formula & system & functional & remark & thermodynamic transition level ε(+2/+1) relative to the 4H-SiC valence band maximum [eV] & thermodynamic transition level ε(-1/-2) relative to the 4H-SiC valence band maximum [eV] \\
\hline
C vacancy near the interface of SiO₂ on the (0001) and (000-1) faces of 4H-SiC & 3.1 Å into the 4H-SiC from interface 2, the C face, (000-1), of 4H-SiC against SiO2, at a site bonded to 4 Si & HISS & one site in one model; the same calculation in HSE06 missed its lab check & 1.62 & 3.25 \\